Computed values

formula, symmetry, system, functional, remark, result
Li2V3Se4, P-3m1, temperature: 300, Boltzmann equation in r²SCAN, without scattering by spins, average lattice thermal conductivity at room temperature from the Boltzmann transport equation with r2SCAN 7.39 W/m-K; minimum over directions of the r2SCAN lattice thermal conductivity (LTC) at room temperature 6.12 W/m-K; ratio of the largest to the smallest principal lattice thermal conductivity at room temperature calculated with r2SCAN 1.3
ZnB2O4, I-4, temperature: 300, Boltzmann equation in r²SCAN, -, "average lattice thermal conductivity at room temperature from the Boltzmann transport equation with r2SCAN 28.93 W/m-K; lattice contribution to the thermal conductivity along the least conducting axis at room temperature, calculated by solving the BTE with the r²SCAN functional 28.48 W/m-K; κL anisotropy (max/min) at room temperature from the r²SCAN phonon BTE 1.02; r2SCAN Boltzmann-equation mean phonon linewidth relative to frequency at room temperature 0.98 %; relative coherence contribution to the lattice thermal conductivity at room temperature (BTE, r2SCAN) 0.77 %"
HgCu2SiTe4, #82, temperature: 300, Boltzmann equation in r²SCAN, -, "average lattice thermal conductivity at room temperature from the Boltzmann transport equation with r2SCAN 1.80 W/m-K; lattice contribution to the thermal conductivity along the least conducting axis at room temperature, calculated by solving the BTE with the r²SCAN functional 1.62 W/m-K; κL anisotropy (max/min) at room temperature from the r²SCAN phonon BTE 1.16; r2SCAN Boltzmann-equation mean phonon linewidth relative to frequency at room temperature 2.74 %; relative coherence contribution to the lattice thermal conductivity at room temperature (BTE, r2SCAN) 4.02 %"
Ta3CuO8, #14, temperature: 300, Boltzmann equation in r²SCAN, -, "average lattice thermal conductivity at room temperature from the Boltzmann transport equation with r2SCAN 4.69 W/m-K; minimum over directions of the r2SCAN lattice thermal conductivity (LTC) at room temperature 2.93 W/m-K; ratio of the largest to the smallest principal lattice thermal conductivity at room temperature calculated with r2SCAN 1.9; r2SCAN average phonon linewidth-to-frequency ratio at room temperature 2.3 %; relative coherence contribution to the lattice thermal conductivity at room temperature (BTE, r2SCAN) 14.76 %"
Ca3Al2C2O2, R-3m, "temperature: 300, grain: 20", Boltzmann equation in r²SCAN, -, "average lattice thermal conductivity at room temperature from the Boltzmann transport equation with r2SCAN 15.00 W/m-K; lattice contribution to the thermal conductivity along the least conducting axis at room temperature, calculated by solving the BTE with the r²SCAN functional 10.74 W/m-K; κL anisotropy (max/min) at room temperature from the r²SCAN phonon BTE 1.60; r2SCAN Boltzmann-equation mean phonon linewidth relative to frequency at room temperature 1.13 %; relative coherence contribution to the lattice thermal conductivity at room temperature (BTE, r2SCAN) 2.14 %; r2SCAN orientationally averaged lattice thermal conductivity κ_lat for 20 nm grains at room temperature 6.6 W/m-K"
zircon-type ScPO4, -, temperature: 300, Boltzmann equation in r²SCAN, -, "average lattice thermal conductivity at room temperature from the Boltzmann transport equation with r2SCAN 16.89 W/m-K; minimum over directions of the r2SCAN lattice thermal conductivity (LTC) at room temperature 14.3 W/m-K; κL anisotropy (max/min) at room temperature from the r²SCAN phonon BTE 1.54; r2SCAN Boltzmann-equation mean phonon linewidth relative to frequency at room temperature 1.10 %; relative coherence contribution to the lattice thermal conductivity at room temperature (BTE, r2SCAN) 3.82 %"
InBiSi2Te6, #146, temperature: 300, Boltzmann equation in r²SCAN+rVV10, -, "average lattice thermal conductivity at room temperature from the Boltzmann transport equation with r2SCAN 1.74 W/m-K; lattice contribution to the thermal conductivity along the least conducting axis at room temperature, calculated by solving the BTE with the r²SCAN functional 0.77 W/m-K; κL anisotropy (max/min) at room temperature from the r²SCAN phonon BTE 2.86; r2SCAN Boltzmann-equation mean phonon linewidth relative to frequency at room temperature 2.00 %; relative coherence contribution to the lattice thermal conductivity at room temperature (BTE, r2SCAN) 5.00 %"
Ag2MgSiTe4, I-42m, temperature: 300, Boltzmann equation in r²SCAN, -, "average lattice thermal conductivity at room temperature from the Boltzmann transport equation with r2SCAN 1.16 W/m-K; lattice contribution to the thermal conductivity along the least conducting axis at room temperature, calculated by solving the BTE with the r²SCAN functional 0.91 W/m-K; κL anisotropy (max/min) at room temperature from the r²SCAN phonon BTE 1.41; r2SCAN average phonon linewidth-to-frequency ratio at room temperature 3.9 %; relative coherence contribution to the lattice thermal conductivity at room temperature (BTE, r2SCAN) 7.94 %"
NbTaCu6Te8, #216, temperature: 300, Boltzmann equation in r²SCAN, -, "average lattice thermal conductivity at room temperature from the Boltzmann transport equation with r2SCAN 4.39 W/m-K; lattice contribution to the thermal conductivity along the least conducting axis at room temperature, calculated by solving the BTE with the r²SCAN functional 4.39 W/m-K; κL anisotropy (max/min) at room temperature from the r²SCAN phonon BTE 1.00; r2SCAN Boltzmann-equation mean phonon linewidth relative to frequency at room temperature 1.13 %; relative coherence contribution to the lattice thermal conductivity at room temperature (BTE, r2SCAN) 1.55 %"
MoTeSe, #164, temperature: 300, Boltzmann equation in r²SCAN+rVV10, -, "average lattice thermal conductivity at room temperature from the Boltzmann transport equation with r2SCAN 22.93 W/m-K; lattice contribution to the thermal conductivity along the least conducting axis at room temperature, calculated by solving the BTE with the r²SCAN functional 2.15 W/m-K; κL anisotropy (max/min) at room temperature from the r²SCAN phonon BTE 15.51; r2SCAN Boltzmann-equation mean phonon linewidth relative to frequency at room temperature 0.36 %; relative coherence contribution to the lattice thermal conductivity at room temperature (BTE, r2SCAN) 0.13 %"
Bi2Ag4O5, #52, temperature: 300, Boltzmann equation in r²SCAN+rVV10, -, "average lattice thermal conductivity at room temperature from the Boltzmann transport equation with r2SCAN 0.98 W/m-K; lattice contribution to the thermal conductivity along the least conducting axis at room temperature, calculated by solving the BTE with the r²SCAN functional 0.84 W/m-K; κL anisotropy (max/min) at room temperature from the r²SCAN phonon BTE 1.43; mean phonon Γ/ω (r2SCAN+vdW, 300 K) 5.6 %; off-diagonal share of the phonon thermal conductivity at room temperature (r2SCAN including dispersion interactions) 41 %"
LiGa6Si, R-3m, temperature: 300, Boltzmann equation in r²SCAN+rVV10, -, "average lattice thermal conductivity at room temperature from the Boltzmann transport equation with r2SCAN 3.23 W/m-K; lattice contribution to the thermal conductivity along the least conducting axis at room temperature, calculated by solving the BTE with the r²SCAN functional 3.08 W/m-K; κL anisotropy (max/min) at room temperature from the r²SCAN phonon BTE 1.14; r2SCAN Boltzmann-equation mean phonon linewidth relative to frequency at room temperature 3.87 %; relative coherence contribution to the lattice thermal conductivity at room temperature (BTE, r2SCAN) 7.25 %"
Co2Al4O9, P-3c1, temperature: 300, Boltzmann equation in r²SCAN, -, "average lattice thermal conductivity at room temperature from the Boltzmann transport equation with r2SCAN 33.83 W/m-K; minimum over directions of the r2SCAN lattice thermal conductivity (LTC) at room temperature 33.7 W/m-K; κL anisotropy (max/min) at room temperature from the r²SCAN phonon BTE 1.02; r2SCAN Boltzmann-equation mean phonon linewidth relative to frequency at room temperature 0.50 %; relative coherence contribution to the lattice thermal conductivity at room temperature (BTE, r2SCAN) 2.00 %"
CdI, P63/mmc, temperature: 300, Boltzmann equation in r²SCAN+rVV10, -, "average lattice thermal conductivity at room temperature from the Boltzmann transport equation with r2SCAN 1.01 W/m-K; lattice contribution to the thermal conductivity along the least conducting axis at room temperature, calculated by solving the BTE with the r²SCAN functional 0.56 W/m-K; κL anisotropy (max/min) at room temperature from the r²SCAN phonon BTE 2.21; r2SCAN Boltzmann-equation mean phonon linewidth relative to frequency at room temperature 5.69 %; relative coherence contribution to the lattice thermal conductivity at room temperature (BTE, r2SCAN) 5.57 %"
ScSiTe3, #148, temperature: 300, Boltzmann equation in r²SCAN+rVV10, -, "average lattice thermal conductivity at room temperature from the Boltzmann transport equation with r2SCAN 4.88 W/m-K; lattice contribution to the thermal conductivity along the least conducting axis at room temperature, calculated by solving the BTE with the r²SCAN functional 1.18 W/m-K; κL anisotropy (max/min) at room temperature from the r²SCAN phonon BTE 5.71; r2SCAN Boltzmann-equation mean phonon linewidth relative to frequency at room temperature 1.05 %; relative coherence contribution to the lattice thermal conductivity at room temperature (BTE, r2SCAN) 1.70 %"
Y2S3, #115, temperature: 300, Boltzmann equation in r²SCAN, -, "average lattice thermal conductivity at room temperature from the Boltzmann transport equation with r2SCAN 7.43 W/m-K; minimum over directions of the r2SCAN lattice thermal conductivity (LTC) at room temperature 5.88 W/m-K; ratio of the largest to the smallest principal lattice thermal conductivity at room temperature calculated with r2SCAN 1.4; r2SCAN average phonon linewidth-to-frequency ratio at room temperature 1.2 %; relative coherence contribution to the lattice thermal conductivity at room temperature (BTE, r2SCAN) 1.51 %"
Ge2Si4As, P-3m1, temperature: 300, Boltzmann equation in r²SCAN+D4, -, "average lattice thermal conductivity at room temperature from the Boltzmann transport equation with r2SCAN 32.81 W/m-K; lowest directional κL at room temperature (r2SCAN+vdW) 3.57 W/m-K; κL anisotropy (max/min) at room temperature from the r²SCAN phonon BTE 13.28; mean phonon Γ/ω (r2SCAN+vdW, 300 K) 0.3 %; relative coherence contribution to the lattice thermal conductivity at room temperature (BTE, r2SCAN) 0.36 %"
chalcopyrite ZnSiP2, I-42d, "temperature: 300, grain: 20", Boltzmann equation in r²SCAN, -, "average lattice thermal conductivity at room temperature from the Boltzmann transport equation with r2SCAN 27.64 W/m-K; lattice contribution to the thermal conductivity along the least conducting axis at room temperature, calculated by solving the BTE with the r²SCAN functional 27.52 W/m-K; κL anisotropy (max/min) at room temperature from the r²SCAN phonon BTE 1.01; r2SCAN Boltzmann-equation mean phonon linewidth relative to frequency at room temperature 0.62 %; relative coherence contribution to the lattice thermal conductivity at room temperature (BTE, r2SCAN) 0.58 %; r2SCAN orientationally averaged lattice thermal conductivity κ_lat for 20 nm grains at room temperature 3.5 W/m-K"
Cs2ZnSnS4, C2/c, temperature: 300, Boltzmann equation in r²SCAN+rVV10, -, "average lattice thermal conductivity at room temperature from the Boltzmann transport equation with r2SCAN 0.78 W/m-K; lattice contribution to the thermal conductivity along the least conducting axis at room temperature, calculated by solving the BTE with the r²SCAN functional 0.46 W/m-K; κL anisotropy (max/min) at room temperature from the r²SCAN phonon BTE 2.07; mean phonon Γ/ω (r2SCAN+vdW, 300 K) 3.5 %; off-diagonal share of the phonon thermal conductivity at room temperature (r2SCAN including dispersion interactions) 19 %"
DyBO3, R-3c, temperature: 300, Boltzmann equation in r²SCAN, -, "average lattice thermal conductivity at room temperature from the Boltzmann transport equation with r2SCAN 4.44 W/m-K; minimum over directions of the r2SCAN lattice thermal conductivity (LTC) at room temperature 4.40 W/m-K; κL anisotropy (max/min) at room temperature from the r²SCAN phonon BTE 1.04; r2SCAN Boltzmann-equation mean phonon linewidth relative to frequency at room temperature 2.60 %; relative coherence contribution to the lattice thermal conductivity at room temperature (BTE, r2SCAN) 7.00 %"
Be4SiAs2Se3, #119, "temperature: 300, grain: 20", Boltzmann equation in r²SCAN, -, "average lattice thermal conductivity at room temperature from the Boltzmann transport equation with r2SCAN 75.24 W/m-K; lattice contribution to the thermal conductivity along the least conducting axis at room temperature, calculated by solving the BTE with the r²SCAN functional 49.70 W/m-K; κL anisotropy (max/min) at room temperature from the r²SCAN phonon BTE 1.77; r2SCAN Boltzmann-equation mean phonon linewidth relative to frequency at room temperature 0.23 %; relative coherence contribution to the lattice thermal conductivity at room temperature (BTE, r2SCAN) 0.20 %; r2SCAN orientationally averaged lattice thermal conductivity κ_lat for 20 nm grains at room temperature 9.96 W/m-K"
Ga2SiO5, #2, temperature: 300, Boltzmann equation in r²SCAN, -, "average lattice thermal conductivity at room temperature from the Boltzmann transport equation with r2SCAN 8.02 W/m-K; minimum over directions of the r2SCAN lattice thermal conductivity (LTC) at room temperature 6.90 W/m-K; κL anisotropy (max/min) at room temperature from the r²SCAN phonon BTE 1.36; r2SCAN Boltzmann-equation mean phonon linewidth relative to frequency at room temperature 1.70 %; relative coherence contribution to the lattice thermal conductivity at room temperature (BTE, r2SCAN) 7.73 %"
ilmenite-type ZnGeO3, -, "temperature: 300, grain: 20", Boltzmann equation in r²SCAN, -, "average lattice thermal conductivity at room temperature from the Boltzmann transport equation with r2SCAN 10.06 W/m-K; lattice contribution to the thermal conductivity along the least conducting axis at room temperature, calculated by solving the BTE with the r²SCAN functional 7.62 W/m-K; κL anisotropy (max/min) at room temperature from the r²SCAN phonon BTE 1.48; r2SCAN Boltzmann-equation mean phonon linewidth relative to frequency at room temperature 1.77 %; relative coherence contribution to the lattice thermal conductivity at room temperature (BTE, r2SCAN) 3.63 %; r2SCAN orientationally averaged lattice thermal conductivity κ_lat for 20 nm grains at room temperature 3.9 W/m-K"
GeTe2, #122, temperature: 300, Boltzmann equation in r²SCAN, -, "average lattice thermal conductivity at room temperature from the Boltzmann transport equation with r2SCAN 1.48 W/m-K; lattice contribution to the thermal conductivity along the least conducting axis at room temperature, calculated by solving the BTE with the r²SCAN functional 1.27 W/m-K; κL anisotropy (max/min) at room temperature from the r²SCAN phonon BTE 1.50; r2SCAN average phonon linewidth-to-frequency ratio at room temperature 1.4 %; proportion of the phonon thermal conductivity due to interband tunnelling at room temperature in r2SCAN 3.00 %"